Task: estimate the HSE06 hybrid DFT result for AuInTe$_4$ (C2/m) (+3% biaxial strain in the (001) plane) (remark: doubtful: the cell's symmetry or starting geometry may have kept it from a lower structure).
Answer: volume 29.6 Å³ per atom

Q: What does PBEsol+DMFT give for TaNb$_2$VN$_4$ (Pmm2)?
A: The largest long-lived d-shell local moment in the paramagnetic state is 0.058 μB, the maximum short-time (τ = 0) d-shell moment is 1.675 μB and the quasiparticle mass enhancement factor m*/m$_b$ is 1.132.

Q: What does DFT (PBEsol) give for PbCdSn$_2$Se$_4$ (C2/m) (+3% biaxial strain in the (010) plane, other dimensions held) (remark: without LO-TO splitting)?
A: The highest optical phonon frequency at Γ is 142 cm⁻¹.

Task: estimate the DD-RSH-CAM result for Li$_2$GaBS$_4$ (I$\bar{4}$).
Answer: calculated E$_{gap}$ 4.69 eV

Q: What does DFT (PBEsol) give for Cs$_2$Pt$_3$Se$_4$ (Fmmm)?
A: The volume is 28.7 Å³ per atom.

Q: What does r2SCAN meta-GGA give for Gd3GaO (Pm-3m) (-1.2% uniaxial strain along [001]) (remark: not the ground state)?
A: The lowest zone-centre optic mode frequency (negative when imaginary) is 81.57 cm⁻¹.

Q: What does DFT-LDA give for ordered CdSe$_{0.5}$Te$_{0.5}$ (P$\bar{4}$m2)?
A: The volume is 29.7 Å³ per atom.

Q: What does PBE0+SOC give for ordered InAs$_{0.25}$P$_{0.25}$Sb$_{0.5}$ (I$\bar{4}$)?
A: The calculated E$_{gap}$ is 0.93 eV.

Q: What does MS0 give for Ba$_3$Hf$_3$Sb$_2$P$_4$ (P$\bar{1}$)?
A: The calculated E$_{gap}$ is 0.00 eV.

Q: What does rVV10 give for HfSn$_3$S$_3$Se$_5$ (P3m1)?
A: The lowest zone-centre optic mode frequency (negative when imaginary) is 14.76 cm⁻¹.

Task: estimate the DFT (PBEsol) result for SnGe3O8 (Immm).
Answer: calculated E$_{gap}$ 1.20 eV

Q: What does DFT (PBEsol) give for Be2Zn3STe4 (R3m)?
A: The bulk modulus B is 57 GPa.

Q: What does r2SCAN meta-GGA give for La$_2$InCd (P4/mmm)?
A: The density of electronic states g(E) within roughly 0.2 eV on either side of the Fermi level is 0.999 states/eV per atom and the mean Fermi speed is 2.574 10⁵ m/s.

Task: estimate the DFT (PBEsol) result for Ca$_3$Ga$_2$O$_6$ (I4/mmm) (at 6 GPa).
Answer: calculated E$_{gap}$ 1.85 eV

Task: estimate the HSE06 hybrid DFT result for TiW (Fd-3m) (on the lattice of VW).
Answer: calculated E$_{gap}$ 0.00 eV

Q: What does DFT (PBEsol) give for MgCu4P2 (P42/mnm) (-0.8% biaxial strain in the (001) plane) (remark: without LO-TO splitting)?
A: The highest optical phonon frequency at Γ is 375 cm⁻¹.

Task: estimate the HSE06 hybrid DFT result for RuTiAl (I4mm).
Answer: density of electronic states g(E) within roughly 0.4 eV on either side of the Fermi level 0.252 states/eV per atom, spin polarization near E$_F$ 60.95 %, Γ-point frequency of the computational cell's topmost phonon branch 401.3 cm⁻¹, largest on-site spin moment 0.702 μB and E$_{mix}$ (ref. RuAl$_2$ and RuTi$_2$, both I4/mmm) -11.63 meV per atom

Q: What does r2SCAN meta-GGA give for Zr$_3$P$_2$O$_3$ (Cmcm)?
A: The volume is 17.7 Å³ per atom.

Task: estimate the r2SCAN-L result for MoCoPt$_2$ (Cmcm) (remark: doubtful: it includes the strain energy of another functional's geometry).
Answer: E$_{form}$ -0.14 eV atom⁻¹

Q: What does HSE12s+SOC give for VNb2CN2 (Amm2) (on the lattice of TaNb2CN2)?
A: The calculated E$_{gap}$ is 0.00 eV.

Q: What does SG4 give for ScAgCuIn (F$\bar{4}$3m)?
A: The volume is 17.3 Å³ per atom.

Q: What does r2SCAN meta-GGA give for SnAg2BeTe4 (I-4, #82)?
A: The directionally averaged hole effective mass (harmonic mean) is 0.256 m₀ and the Γ-point frequency of the computational cell's topmost phonon branch is 419.6 cm⁻¹.

Q: What does PET-MAD-S 1.6 (machine-learned potential) give for ordered GaP$_{0.2}$Sb$_{0.8}$ (Imm2)?
A: The volume is 27.0 Å³ per atom.

Task: estimate the DFT (PBEsol) result for Hf2ZrPtS8 (C2/m).
Answer: lowest zone-centre optic mode frequency (negative when imaginary) -107.1 cm⁻¹

Q: What does r2SCAN meta-GGA give for Zn5S4Se (R3m)?
A: The directionally averaged hole effective mass (harmonic mean) is 0.431 m₀.

Task: estimate the DFT (PBEsol) result for Sc4O2SbTe (P-6m2).
Answer: bulk resistivity at room temperature 45.1 micro-ohm cm

Task: estimate the r2SCAN meta-GGA result for PdIn$_2$F$_6$ (Fm$\bar{3}$m).
Answer: directionally averaged hole effective mass (harmonic mean) 1.692 m₀

Task: estimate the PET-OMat-S+D3(BJ) (machine-learned potential) result for Ba$_3$B$_2$Ti$_3$O$_{12}$ (P$\bar{6}$2m) (-0.8% biaxial strain in the (0001) plane).
Answer: strain energy E$_s$ 1.424 meV per atom and mean in-plane stress (negative in compression) -2.211 GPa

Task: estimate the PET-OMAD-S+D3(BJ) (machine-learned potential) result for Na2HgCl4 (Cmmm).
Answer: shear modulus (VRH average) 10.51 GPa, Young's modulus (Voigt–Reuss–Hill average) 26.52 GPa, Γ-point frequency of the computational cell's topmost phonon branch 220.6 cm⁻¹, Poisson's ratio (Voigt–Reuss–Hill average) 0.262, polycrystalline longitudinal sound velocity 2.883 km s⁻¹ and shear sound speed (polycrystalline) 1.636 km s⁻¹

Q: What does HSE06 hybrid DFT give for TaSi4C5 (Cm)?
A: The density of electronic states g(E) within roughly 0.2 eV on either side of the Fermi level is 0.105 states/eV per atom.

Task: estimate the SevenNet-0 (machine-learned potential) result for HfPt$_8$ (I4/mmm).
Answer: E$_{form}$ -0.52 eV atom⁻¹

Q: What does HSE12 give for In$_2$GaSb$_3$ (P3m1)?
A: The volume is 32.7 Å³ per atom.